Relaxed structures from a DFT study of atomic I adsorbed on Si-terminated C54-TiSi2(111) precovered with 3.7 N(CH3)2 per nm²

They can include metastable forms and reference structures, such as a clean host or a free molecule. Learned potentials proposed many of the starting structures, and made any amorphous part.

A slab (C10H30IN5Si48Ti24), relaxed in rev-vdW-DF2 with the first 30 atoms held:
118
Lattice="11.8869 0 0 -3.2621 11.4608 0 0 0 25" pbc="T T F"
Si 0.07 2.651 6
Si 6.014 2.651 6
Si 2.945 6.471 6
Si 8.889 6.471 6
Si -0.123 10.292 6
Si 5.82 10.292 6
Si 3.042 1.896 6.934
Si 8.986 1.896 6.934
Si -0.026 5.716 6.934
Si 5.917 5.716 6.934
Si 2.849 9.536 6.934
Si 8.792 9.536 6.934
Ti 5.072 0.384 7.256
Ti 11.016 0.384 7.256
Ti 2.004 4.204 7.256
Ti 7.947 4.204 7.256
Ti -1.065 8.024 7.256
Ti 4.879 8.024 7.256
Ti -0.968 3.448 8.19
Ti 4.975 3.448 8.19
Ti 1.907 7.269 8.19
Ti 7.85 7.269 8.19
Ti -1.162 11.089 8.19
Ti 4.782 11.089 8.19
Si 1.062 1.936 8.512
Si 7.005 1.936 8.512
Si 3.937 5.757 8.512
Si 9.88 5.757 8.512
Si 0.868 9.577 8.512
Si 6.812 9.577 8.512
Si 3.981 1.196 9.447
Si 9.94 1.204 9.44
Si 0.91 5.02 9.433
Si 6.867 5.028 9.437
Si -2.159 8.839 9.455
Si 3.795 8.854 9.451
Si 2.922 3.456 9.688
Si 8.865 3.458 9.741
Si -0.152 7.276 9.734
Si 5.795 7.284 9.744
Si 2.723 11.1 9.721
Si 8.682 11.095 9.718
Si -0.041 2.685 10.575
Si 5.926 2.715 10.574
Si 2.866 6.561 10.585
Si 8.792 6.555 10.58
Si 5.713 10.312 10.558
Si -0.251 10.367 10.586
Ti 7.954 1.143 11.091
Ti 1.988 1.204 11.114
Ti -1.07 4.982 11.114
Ti 4.883 5.006 11.079
Ti 1.776 8.832 11.105
Ti 7.727 8.829 11.155
Ti 10.928 0.392 11.884
Ti 1.888 4.156 11.86
Ti 4.94 0.387 11.966
Ti 7.856 4.166 12.026
Ti -1.143 8.016 12.02
Ti 4.77 8.044 11.999
Si 0.913 6.49 12.128
Si 3.727 10.338 12.14
Si 3.983 2.738 12.154
Si 9.923 2.676 12.157
Si 6.832 6.532 12.178
Si -2.19 10.382 12.206
Si 6.35 2.233 12.908
Si 3.282 6.018 12.908
Si 9.168 6.134 12.926
Si 0.179 9.984 12.947
Si 5.984 10.279 13.071
Si 0.275 2.623 13.188
H 2.205 0.818 14.11
N 7.197 3.223 14.15
N 3.881 7.235 14.106
N -1.944 7.268 14.106
N 0.822 11.276 14.063
H 2.037 8.281 14.238
H 8.281 8.593 14.238
H 8.793 1.824 14.363
H 5.466 4.365 14.497
H -0.385 5.871 14.505
H 5.782 6.405 14.53
H 2.734 10.478 14.569
C 3.081 0.649 14.746
N 0.35 2.61 14.937
C 8.262 2.583 14.949
C 2.816 7.879 14.897
C 9.069 8.176 14.876
H 3.524 1.629 14.995
H 1.693 4.227 15.012
C -0.963 6.649 15.022
C 1.901 11.011 15.033
H 10.959 0.958 15.134
C 6.33 3.986 15.051
C 4.914 6.796 15.066
H 8.988 3.349 15.277
H -2.222 9.012 15.281
H 5.553 0.516 15.4
H -0.265 7.421 15.39
H 6.889 4.831 15.488
H 3.259 8.686 15.497
H 2.352 7.146 15.587
H 2.752 0.16 15.683
C 1.17 3.536 15.693
H 8.595 7.641 15.719
H 5.241 7.664 15.655
C -0.328 1.631 15.759
H 7.833 2.088 15.838
H 4.516 6.026 15.755
I 5.834 10.331 15.793
H 5.97 3.346 15.879
H -1.477 6.196 15.891
H 1.527 10.435 15.901
H 0.392 1.005 16.325
H 1.932 3.003 16.297
H 0.555 4.133 16.395
H 10.885 2.109 16.497

A slab (C10H30IN5Si48Ti24), relaxed in rev-vdW-DF2 with the first 30 atoms held:
118
Lattice="11.8869 0 0 -3.2621 11.4608 0 0 0 25" pbc="T T F"
Si 0.07 2.651 6
Si 6.014 2.651 6
Si 2.945 6.471 6
Si 8.889 6.471 6
Si -0.123 10.292 6
Si 5.82 10.292 6
Si 3.042 1.896 6.934
Si 8.986 1.896 6.934
Si -0.026 5.716 6.934
Si 5.917 5.716 6.934
Si 2.849 9.536 6.934
Si 8.792 9.536 6.934
Ti 5.072 0.384 7.256
Ti 11.016 0.384 7.256
Ti 2.004 4.204 7.256
Ti 7.947 4.204 7.256
Ti -1.065 8.024 7.256
Ti 4.879 8.024 7.256
Ti -0.968 3.448 8.19
Ti 4.975 3.448 8.19
Ti 1.907 7.269 8.19
Ti 7.85 7.269 8.19
Ti -1.162 11.089 8.19
Ti 4.782 11.089 8.19
Si 1.062 1.936 8.512
Si 7.005 1.936 8.512
Si 3.937 5.757 8.512
Si 9.88 5.757 8.512
Si 0.868 9.577 8.512
Si 6.812 9.577 8.512
Si 3.988 1.199 9.45
Si 9.937 1.21 9.447
Si 0.915 5.027 9.445
Si 3.792 8.849 9.449
Si 6.86 5.017 9.454
Si -2.153 8.84 9.453
Si 2.93 3.453 9.712
Si 8.87 3.458 9.743
Si -0.147 7.28 9.741
Si 5.802 7.269 9.712
Si 2.724 11.102 9.732
Si 8.681 11.097 9.716
Si 5.711 10.334 10.55
Si -0.038 2.704 10.58
Si 5.905 2.727 10.581
Si 2.823 6.516 10.574
Si 8.778 6.551 10.562
Si -0.242 10.365 10.57
Ti 2.004 1.204 11.134
Ti 7.949 1.166 11.126
Ti -1.075 5.006 11.123
Ti 4.865 5.028 11.15
Ti 1.791 8.81 11.109
Ti 7.737 8.838 11.136
Ti 10.914 0.393 11.881
Ti 1.892 4.2 11.874
Ti 4.786 8.033 11.876
Ti 4.969 0.377 12.001
Ti 7.864 4.184 12.011
Ti -1.168 8.023 12.002
Si 9.955 2.698 12.201
Si 3.947 2.752 12.222
Si 0.911 6.511 12.21
Si 6.807 6.555 12.199
Si 3.737 10.318 12.153
Si -2.195 10.401 12.214
Si 6.278 2.333 12.928
Si 9.116 6.186 12.906
Si 0.124 9.989 12.917
Si 3.182 6.305 13.121
Si 5.978 10.246 13.061
Si 0.354 2.515 13.157
N 7.136 3.397 14.112
N -2.022 7.316 14.096
N 0.987 11.038 14.105
H 8.232 8.677 14.183
H 2.666 0.972 14.328
H 5.537 4.771 14.312
H 2.463 9.529 14.434
H 8.604 1.889 14.459
H -0.545 5.862 14.537
H 5.304 7.109 14.83
C 8.995 8.245 14.841
C 3.46 0.509 14.925
H 10.786 0.912 14.927
N 0.486 2.276 14.882
C 6.333 4.326 14.921
N 3.333 6.347 14.871
C 8.121 2.722 14.985
C -1.081 6.682 15.035
C 1.973 10.353 14.971
H 2.155 3.533 15.115
H 4.119 1.301 15.32
H 8.899 3.443 15.293
H 6.978 5.132 15.309
H 1.379 5.713 15.284
H -2.288 9.069 15.258
H 2.753 11.063 15.292
H -0.347 7.427 15.383
C 4.488 6.915 15.543
C -0.373 1.369 15.608
C 1.433 2.97 15.727
H 8.487 7.724 15.673
H 5.873 3.799 15.78
C 2.229 6.177 15.791
I 5.84 10.238 15.76
H -0.262 11.438 15.781
H 7.626 2.32 15.888
H -1.62 6.276 15.913
H 1.473 9.944 15.87
H 4.238 7.876 16.022
H 0.204 0.547 16.076
H 1.908 7.151 16.215
H 4.855 6.232 16.333
H 10.954 1.886 16.413
H 1.993 2.257 16.361
H 0.92 3.675 16.41
H 2.526 5.533 16.641

A slab (C10H30IN5Si48Ti24), relaxed in rev-vdW-DF2 with the first 30 atoms held:
118
Lattice="11.8869 0 0 -3.2621 11.4608 0 0 0 25" pbc="T T F"
Si 0.07 2.651 6
Si 6.014 2.651 6
Si 2.945 6.471 6
Si 8.889 6.471 6
Si -0.123 10.292 6
Si 5.82 10.292 6
Si 3.042 1.896 6.934
Si 8.986 1.896 6.934
Si -0.026 5.716 6.934
Si 5.917 5.716 6.934
Si 2.849 9.536 6.934
Si 8.792 9.536 6.934
Ti 5.072 0.384 7.256
Ti 11.016 0.384 7.256
Ti 2.004 4.204 7.256
Ti 7.947 4.204 7.256
Ti -1.065 8.024 7.256
Ti 4.879 8.024 7.256
Ti -0.968 3.448 8.19
Ti 4.975 3.448 8.19
Ti 1.907 7.269 8.19
Ti 7.85 7.269 8.19
Ti -1.162 11.089 8.19
Ti 4.782 11.089 8.19
Si 1.062 1.936 8.512
Si 7.005 1.936 8.512
Si 3.937 5.757 8.512
Si 9.88 5.757 8.512
Si 0.868 9.577 8.512
Si 6.812 9.577 8.512
Si 3.989 1.213 9.446
Si 9.922 1.196 9.449
Si 0.902 5.025 9.441
Si 6.865 5.022 9.437
Si -2.168 8.86 9.427
Si 3.788 8.854 9.432
Si 8.868 3.44 9.682
Si 2.913 3.458 9.73
Si -0.159 7.294 9.734
Si 5.778 7.289 9.726
Si 2.733 11.109 9.749
Si 8.668 11.108 9.738
Si 8.788 6.534 10.495
Si -0.043 2.727 10.579
Si 5.887 2.673 10.576
Si 2.838 6.535 10.562
Si -0.188 10.416 10.563
Si 5.717 10.378 10.584
Ti 1.979 1.203 11.104
Ti -1.1 5 11.077
Ti 4.859 4.965 11.078
Ti 1.808 8.828 11.107
Ti 7.746 8.8 11.133
Ti 7.917 1.206 11.152
Ti 7.849 4.178 11.839
Ti 4.978 0.448 11.989
Ti 10.935 0.36 12.017
Ti 1.869 4.197 11.977
Ti 4.754 8.008 12.012
Si 0.91 6.533 12.142
Si 6.728 6.475 12.089
Ti -1.137 8.005 12.054
Si -2.123 10.339 12.115
Si 3.959 2.724 12.185
Si 9.898 2.716 12.154
Si 3.748 10.37 12.193
Si 9.008 6.32 12.831
Si 0.371 2.305 12.935
Si 3.263 6.074 12.896
Si 0.267 9.922 12.911
Si 6.094 9.943 12.928
Si 6.252 2.616 13.159
N 0.98 3.596 14.057
H -0.856 4.675 14.064
N 4.095 7.08 14.138
N 6.861 11.084 14.104
H 8.465 0.947 14.237
N 0.773 11.08 14.183
H 2.133 0.555 14.312
H 5.662 5.657 14.39
H 2.387 8.278 14.433
H 8.45 9.714 14.507
H 2.833 2.725 14.564
H 8.467 3.566 14.626
H 2.732 10.382 14.574
C -0.035 4.415 14.743
C 9.257 0.531 14.873
N 6.487 2.879 14.894
C 2.901 0.135 14.973
C 2.037 3.306 15.035
C 5.146 6.444 14.957
C 3.226 7.875 15.012
C 7.851 10.478 15.018
H 0.425 5.349 15.098
I -1.075 7.861 15.085
C 1.864 10.759 15.121
H 9.862 1.362 15.275
H 5.889 7.2 15.267
C 7.679 3.546 15.396
H 2.468 4.26 15.388
H 8.532 11.262 15.393
H 4.578 2.284 15.502
H 3.802 8.706 15.454
H 5.434 0.215 15.643
H -0.449 3.871 15.614
H -0.81 10.779 15.568
H 3.251 0.908 15.669
H 7.478 4.594 15.696
H 5.524 11.457 15.721
H 2.817 7.256 15.833
H 1.637 2.756 15.91
C 5.469 2.767 15.914
H 4.699 5.994 15.863
H 1.536 10.013 15.869
H 7.346 10.009 15.884
H 8.073 3.015 16.285
H 5.169 3.759 16.307
H 5.827 2.171 16.778

A slab (C10H30IN5Si48Ti24), relaxed in rev-vdW-DF2 with the first 30 atoms held:
118
Lattice="11.8869 0 0 -3.2621 11.4608 0 0 0 25" pbc="T T F"
Si 0.07 2.651 6
Si 6.014 2.651 6
Si 2.945 6.471 6
Si 8.889 6.471 6
Si -0.123 10.292 6
Si 5.82 10.292 6
Si 3.042 1.896 6.934
Si 8.986 1.896 6.934
Si -0.026 5.716 6.934
Si 5.917 5.716 6.934
Si 2.849 9.536 6.934
Si 8.792 9.536 6.934
Ti 5.072 0.384 7.256
Ti 11.016 0.384 7.256
Ti 2.004 4.204 7.256
Ti 7.947 4.204 7.256
Ti -1.065 8.024 7.256
Ti 4.879 8.024 7.256
Ti -0.968 3.448 8.19
Ti 4.975 3.448 8.19
Ti 1.907 7.269 8.19
Ti 7.85 7.269 8.19
Ti -1.162 11.089 8.19
Ti 4.782 11.089 8.19
Si 1.062 1.936 8.512
Si 7.005 1.936 8.512
Si 3.937 5.757 8.512
Si 9.88 5.757 8.512
Si 0.868 9.577 8.512
Si 6.812 9.577 8.512
Si 9.923 1.21 9.447
Si 0.905 5.039 9.447
Si 6.867 5.018 9.444
Si 3.805 8.853 9.448
Si 3.966 1.206 9.451
Si -2.16 8.843 9.451
Si 2.909 3.473 9.747
Si 8.872 3.463 9.738
Si -0.159 7.286 9.731
Si 5.805 7.268 9.704
Si 2.719 11.099 9.721
Si 8.673 11.108 9.723
Si 5.923 2.728 10.544
Si 2.848 6.535 10.53
Si -0.029 2.706 10.594
Si 8.778 6.549 10.57
Si -0.251 10.347 10.557
Si 5.707 10.333 10.57
Ti 7.936 1.175 11.119
Ti -1.085 4.998 11.104
Ti 4.882 5.008 11.116
Ti 1.782 8.81 11.089
Ti 7.73 8.827 11.13
Ti 2.004 1.184 11.192
Ti 10.823 0.33 11.905
Ti 4.802 8.035 11.862
Ti 5.026 0.366 11.989
Ti 7.877 4.209 12.001
Ti -1.151 8.061 11.998
Ti 1.887 4.159 12.065
Si 0.857 6.527 12.127
Si 3.795 10.315 12.134
Si 3.977 2.725 12.161
Si 9.961 2.701 12.194
Si 6.824 6.564 12.206
Si -2.243 10.394 12.202
Si 6.27 2.392 12.894
Si 9.158 6.201 12.92
Si 3.147 6.381 12.913
Si 0.059 10.153 12.935
Si 0.302 2.281 13.154
Si 6.02 10.085 13.194
N 7.055 3.466 14.112
N -1.914 7.306 14.106
N 1.207 10.961 14.106
H 5.489 4.897 14.223
H 2.301 9.128 14.241
H 8.335 8.655 14.298
H 3.403 1.285 14.541
H 8.572 2.03 14.533
H -0.374 5.873 14.476
H 4.8 8.055 14.802
C 2.086 10.024 14.84
N 0.093 1.853 14.87
C 6.237 4.427 14.871
C 9.139 8.222 14.905
N 5.957 9.814 14.925
H 1.391 0.208 14.968
C 4.078 0.574 15.03
I 2.485 4.461 15.002
C -0.91 6.679 14.993
C 7.958 2.778 15.053
H 10.707 3.506 15.128
H 3.044 10.522 15.075
H 10.3 0.097 15.332
H 6.888 5.217 15.286
H -0.17 7.434 15.31
H -2.121 9.042 15.298
H 4.982 1.12 15.353
H 8.62 3.522 15.522
C 5.334 8.664 15.549
C 0.943 0.963 15.63
C -0.636 2.766 15.733
H 5.713 3.923 15.704
H 8.69 7.685 15.763
H 1.602 9.712 15.785
H 3.59 0.157 15.93
H 7.379 2.277 15.853
H -1.398 6.262 15.894
C 6.571 10.72 15.871
H 6.087 8.012 16.039
H 1.747 1.518 16.151
H 4.608 8.974 16.327
H 0.353 0.436 16.402
H 10.525 2.217 16.364
H 0.051 3.317 16.403
H 7.348 10.211 16.477
H 5.821 11.127 16.58

A slab (C10H30IN5Si48Ti24), relaxed in rev-vdW-DF2 with the first 30 atoms held:
118
Lattice="11.8869 0 0 -3.2621 11.4608 0 0 0 25" pbc="T T F"
Si 0.07 2.651 6
Si 6.014 2.651 6
Si 2.945 6.471 6
Si 8.889 6.471 6
Si -0.123 10.292 6
Si 5.82 10.292 6
Si 3.042 1.896 6.934
Si 8.986 1.896 6.934
Si -0.026 5.716 6.934
Si 5.917 5.716 6.934
Si 2.849 9.536 6.934
Si 8.792 9.536 6.934
Ti 5.072 0.384 7.256
Ti 11.016 0.384 7.256
Ti 2.004 4.204 7.256
Ti 7.947 4.204 7.256
Ti -1.065 8.024 7.256
Ti 4.879 8.024 7.256
Ti -0.968 3.448 8.19
Ti 4.975 3.448 8.19
Ti 1.907 7.269 8.19
Ti 7.85 7.269 8.19
Ti -1.162 11.089 8.19
Ti 4.782 11.089 8.19
Si 1.062 1.936 8.512
Si 7.005 1.936 8.512
Si 3.937 5.757 8.512
Si 9.88 5.757 8.512
Si 0.868 9.577 8.512
Si 6.812 9.577 8.512
Si 0.91 5.016 9.43
Si 6.876 5.022 9.439
Si 3.987 1.202 9.452
Si 9.928 1.196 9.46
Si -2.154 8.846 9.456
Si 3.805 8.858 9.455
Si 8.88 3.447 9.716
Si 2.923 3.458 9.689
Si -0.153 7.279 9.731
Si 5.793 7.279 9.737
Si 2.729 11.103 9.734
Si 8.681 11.097 9.726
Si -0.059 2.671 10.59
Si 5.888 2.678 10.565
Si 2.873 6.555 10.578
Si 8.794 6.563 10.574
Si 5.701 10.345 10.567
Si -0.235 10.379 10.59
Ti 1.995 1.211 11.118
Ti -1.071 4.982 11.094
Ti 4.893 4.987 11.075
Ti 1.789 8.827 11.111
Ti 7.932 1.193 11.196
Ti 7.726 8.839 11.159
Ti 10.922 0.398 11.901
Ti 1.867 4.144 11.851
Ti 7.866 4.192 11.88
Ti 4.944 0.41 11.973
Ti -1.141 8.006 12.021
Ti 4.78 8.028 12.001
Si 0.92 6.489 12.127
Si 3.978 2.749 12.204
Si 9.906 2.697 12.23
Si 6.839 6.526 12.169
Si 3.732 10.339 12.172
Si -2.182 10.383 12.206
Si 3.257 5.994 12.891
Si 9.149 6.125 12.92
Si 0.196 9.962 12.938
Si 6.262 2.427 13.065
Si 6.01 10.218 13.071
Si 0.263 2.651 13.215
H 2.205 0.777 14.117
N 3.999 7.101 14.103
N -1.897 7.215 14.098
N 0.826 11.24 14.069
H 2.247 8.263 14.322
H 8.376 8.589 14.273
H 5.62 5.757 14.424
H -0.389 5.751 14.454
H 2.713 10.386 14.566
H 8.543 1.957 14.668
C 3.063 0.576 14.769
N 6.572 2.691 14.777
C 3.036 7.829 14.949
C 9.154 8.134 14.896
N 0.328 2.643 14.963
H 1.853 4.09 15.023
C -0.921 6.55 14.988
C 5.021 6.487 14.983
C 1.891 10.924 15.044
H 3.493 1.538 15.082
H 10.723 1.183 15.186
H 4.672 3.498 15.189
H -0.183 7.289 15.344
H -2.106 8.941 15.313
H 5.562 0.404 15.441
C 7.855 2.401 15.4
H 5.682 7.271 15.383
H 3.56 8.624 15.499
H 2.705 0.037 15.667
C 5.597 3.213 15.713
C 1.235 3.49 15.712
H 2.57 7.141 15.681
H 8.668 7.596 15.731
C -0.481 1.782 15.801
H 8.32 3.321 15.807
H 4.527 5.974 15.829
I 6.019 10.152 15.77
H -1.436 6.112 15.864
H 1.495 10.323 15.885
H 7.732 1.679 16.228
H 5.991 4.103 16.238
H 0.144 1.076 16.384
H 1.91 2.891 16.356
H 0.68 4.184 16.376
H 10.803 2.368 16.523
H 5.346 2.461 16.489

A slab (C10H30N5Si48Ti24), relaxed in rev-vdW-DF2 with the first 30 atoms held:
117
Lattice="11.8869 0 0 -3.2621 11.4608 0 0 0 25" pbc="T T F"
Si 0.07 2.651 6
Si 6.014 2.651 6
Si 2.945 6.471 6
Si 8.889 6.471 6
Si -0.123 10.292 6
Si 5.82 10.292 6
Si 3.042 1.896 6.934
Si 8.986 1.896 6.934
Si -0.026 5.716 6.934
Si 5.917 5.716 6.934
Si 2.849 9.536 6.934
Si 8.792 9.536 6.934
Ti 5.072 0.384 7.256
Ti 11.016 0.384 7.256
Ti 2.004 4.204 7.256
Ti 7.947 4.204 7.256
Ti -1.065 8.024 7.256
Ti 4.879 8.024 7.256
Ti -0.968 3.448 8.19
Ti 4.975 3.448 8.19
Ti 1.907 7.269 8.19
Ti 7.85 7.269 8.19
Ti -1.162 11.089 8.19
Ti 4.782 11.089 8.19
Si 1.062 1.936 8.512
Si 7.005 1.936 8.512
Si 3.937 5.757 8.512
Si 9.88 5.757 8.512
Si 0.868 9.577 8.512
Si 6.812 9.577 8.512
Si 3.985 1.195 9.45
Si 6.865 5.016 9.446
Si 9.928 1.206 9.45
Si 0.915 5.029 9.455
Si -2.157 8.843 9.454
Si 3.806 8.857 9.452
Si 2.926 3.446 9.711
Si 8.868 3.457 9.742
Si -0.157 7.279 9.735
Si 5.8 7.271 9.706
Si 2.727 11.098 9.734
Si 8.672 11.1 9.728
Si 2.841 6.514 10.541
Si -0.046 2.693 10.578
Si 5.905 2.718 10.567
Si 8.775 6.546 10.56
Si 5.718 10.343 10.581
Si -0.246 10.361 10.565
Ti 2.001 1.201 11.138
Ti 7.931 1.177 11.121
Ti -1.092 4.989 11.117
Ti 4.873 5.002 11.098
Ti 1.792 8.81 11.111
Ti 7.739 8.832 11.147
Ti 10.882 0.373 11.912
Ti 1.885 4.201 11.881
Ti 4.796 8.048 11.872
Ti 4.994 0.377 12.004
Ti 7.857 4.207 12.002
Ti -1.168 8.041 12.001
Si 0.81 6.503 12.146
Si 9.927 2.689 12.198
Si 3.941 2.751 12.209
Si 6.808 6.564 12.184
Si 3.783 10.326 12.16
Si -2.206 10.41 12.233
Si 6.267 2.373 12.923
Si 9.121 6.213 12.915
Si 3.126 6.382 12.901
Si 0.118 10.031 12.918
Si 0.348 2.47 13.135
Si 6.05 10.115 13.198
N 7.06 3.496 14.111
N -1.922 7.273 14.122
N 1.014 11.056 14.117
H 5.421 4.842 14.247
H 8.381 8.681 14.325
H 2.737 1.041 14.367
H 2.453 9.511 14.417
H 8.604 2.091 14.499
H -0.458 5.765 14.466
H 5.537 7.712 14.672
N 0.613 2.393 14.869
H 1.759 4.159 14.883
C 6.211 4.421 14.882
C 9.168 8.213 14.929
N 5.95 9.762 14.929
C 3.523 0.546 14.951
C 8.051 2.885 15.018
C -0.945 6.593 14.997
C 1.99 10.342 14.967
H 11.537 0.552 15.105
H 4.209 1.317 15.343
H 6.826 5.25 15.272
H -0.167 7.309 15.316
H -2.064 9.01 15.324
H 2.787 11.04 15.28
H 8.774 3.651 15.351
H 9.439 0.309 15.489
C 5.507 8.486 15.455
C 1.346 3.417 15.586
C 0.069 1.361 15.721
H 5.742 3.896 15.737
H 3.058 0.022 15.808
H 8.698 7.688 15.783
H 4.468 8.534 15.845
H 7.552 2.454 15.908
H -1.45 6.191 15.897
H 1.492 9.94 15.87
C 5.957 10.797 15.942
H 2.191 2.982 16.157
H 0.698 3.953 16.309
H 6.16 8.156 16.289
H 0.856 0.923 16.367
H 11.159 1.747 16.39
H 4.971 10.87 16.446
H 6.713 10.599 16.73
